RPBE run on Mg substituting for Si at the (011) twin boundary in C54 TiSi2, areal solute density 0.88 atoms/nm², lattice parameters ordered a < b < c (remark: not checked against measurements; the solute's site lies off the boundary plane) finished: segregation energy relative to the equivalent site in bulk TiSi2 (negative if bound), most stable site = 0.01 eV